Simulation summary

Task: estimate the DFT-HSE06 result for InCd2AgSe4 (I-42m, #121).
Answer: average electron effective mass 0.10 m_0